Simulation summary

At the rev-vdW-DF2 level, H2O adsorbed on the Rh(111) surface precovered with 11.9 × 10^14 F atoms/cm² (1.01 nm² cell) shows a shortest interfacial O–Rh bond, adsorbate O to surface Rh of 2.07 Å and an O–H bond length in the adsorbate of 1.00 Å.